Simulation summary

Within PBE0-D3(BJ)//ωB97X-D3(BJ), the protolytic elimination of HCl from SnCl2I2 + HI to form SnClI3 in the gas phase is found to have a ΔrH(298 K) of -25.1 kJ/mol.
the gas-phase protolysis Al(NH2)Cl2 + NH3 → Al(NH2)2Cl + HCl was studied in r²SCAN-D4//ωB97X-D3(BJ), where its ΔrH(298 K) equals 67.2 kJ/mol.
Within ωB97M-V//ωB97X-D3(BJ) (ωB97X-V for some structures), the gas-phase oxidative addition Ru(cymene) + PH3 → RuH(cymene)(PH2) (cymene: p-cymene) (remark: this method missed its lab check on transition metals' reaction enthalpies) is found to have a ΔrH(298 K) of -211.6 kJ/mol, a reaction Gibbs energy ΔrG at 100 °C and 1 bar of -147.2 kJ/mol, a reaction Gibbs energy ΔrG at 200 °C and 1 bar of -129.6 kJ/mol, a reaction Gibbs energy ΔrG at 300 °C and 1 bar of -112.0 kJ/mol and a reaction Gibbs energy ΔrG at 400 °C and 1 bar of -94.6 kJ/mol.
Within PW6B95-D3(BJ)//ωB97X-D3(BJ) (ωB97X-V for some structures), the gas-phase oxidative addition Ru(PhEt) + HF → RuH(PhEt)F (PhEt: ethylbenzene) (remark: the same calculation in ωB97M-V missed its lab check on transition metals' reaction enthalpies) is found to have a ΔrH(298 K) of -163.7 kJ/mol.
Within PBE0-D3(BJ)//ωB97X-D3(BJ), the gas-phase ligand exchange Ru(CH3)Cp(CO)2 + AlCl3 → Ru(CH3)Cl(CO)2 + AlCpCl2 (remark: not checked against measurements) is found to have a ΔrH(298 K) of 155.4 kJ/mol.
Within PBE0-D3(BJ)//ωB97X-D3(BJ) (ωB97X-V for some structures), the bimolecular oxidative-addition reaction between Ru(C6H6)(g) and SiHCl3(g) producing RuH(SiCl3)(C6H6)(g) (remark: the same calculation in ωB97M-V missed its lab check on transition metals' reaction enthalpies; an atom bridges the metal and another atom in the product) is found to have a ΔrH(298 K) of -250.8 kJ/mol.
the protolytic elimination of HCl from BCl2I + HI to form BClI2 in the gas phase was studied in r²SCAN-D4//ωB97X-D3(BJ), where its ΔrH(298 K) equals 27.0 kJ/mol.
the gas-phase ligand exchange Cu(dmap)2 + AlCl3 → Cu(dmap)Cl + Al(dmap)Cl2 (dmap: 1-dimethylamino-2-propoxide) was studied in PBE0-D3(BJ)//ωB97X-D3(BJ) (remark: not checked against measurements), where its ΔrH(298 K) equals -127.1 kJ/mol.
Within PBE0-D3(BJ)//ωB97X-D3(BJ), the vapor-phase conversion of HfF4 and BBr3 into HfBrF3 and BBr2F by exchange of ligands (remark: not checked against measurements) is found to have a ΔrH(298 K) of -45.0 kJ/mol.
Within r²SCAN-D4//ωB97X-D3(BJ), the gas-phase protolysis Cu(P(CH3)3)(acac) + N2H4 → Cu(P(CH3)3)(NH2NH) + Hacac (Hacac: acetylacetone (enol), acac: acetylacetonate) (remark: the same calculation in ωB97M-V missed its lab check on transition metals' reaction enthalpies) is found to have a ΔrH(298 K) of 115.1 kJ/mol.
the gas-phase reaction Hf(CH3O)(MeCp)2(CH3) + SiH(NH2)3 → HfH(MeCp)2(CH3) + Si(NH2)3(OCH3) (second reactant: a molecular model of a hydride on nitride; surface modeled: silicon nitride) was studied in r²SCAN-D4//ωB97X-D3(BJ) (remark: not checked against measurements), where its ΔrH(298 K) equals 33.5 kJ/mol.
Within ωB97M-V//ωB97X-D3(BJ), the protolytic elimination of CH4 from AlH2(CH3) + H2 to form AlH3 in the gas phase is found to have a ΔrH(298 K) of -13.0 kJ/mol, a reaction Gibbs energy ΔrG at 100 °C and 1 bar of -10.5 kJ/mol, a reaction Gibbs energy ΔrG at 200 °C and 1 bar of -9.6 kJ/mol, a reaction Gibbs energy ΔrG at 300 °C and 1 bar of -8.4 kJ/mol and a reaction Gibbs energy ΔrG at 400 °C and 1 bar of -7.0 kJ/mol.
the vapor-phase conversion of ReF6 and BH3 into ReHF5 and BH2F by exchange of ligands was studied in CCSD(T)//ωB97X-D3(BJ) (remark: not checked against measurements; strong spin-orbit coupling is left out), where its ΔrH(298 K) equals -73.9 kJ/mol.
Within CCSD(T)//ωB97X-D3(BJ), the gas-phase protolysis HfCl4 + HN(CH3)2 → Hf(N(CH3)2)Cl3 + HCl (remark: the same calculation in ωB97M-V missed its lab check on transition metals' reaction enthalpies) is found to have a ΔrH(298 K) of 56.7 kJ/mol.
Within CCSD(T)//ωB97X-D3(BJ), the vapor-phase conversion of InH2Cl and BH3 into InH3 and BH2Cl by exchange of ligands (remark: not checked against measurements) is found to have a ΔrH(298 K) of 29.3 kJ/mol.
the vapor-phase conversion of Ta(CH3)3Cl2 and SiCl(CH3)3 into Ta(CH3)2Cl3 and Si(CH3)4 by exchange of ligands was studied in r²SCAN-D4//ωB97X-D3(BJ) (remark: not checked against measurements), where its ΔrH(298 K) equals -43.5 kJ/mol.